DFT results

crystal; symmetry; method; ΔEf [eV per atom]
Hf2ZrTa3Fe6; #65; r2SCAN+rVV10; -0.07
ordered W0.375Mo0.625; #5; hybrid DFT (HSE06); 0.00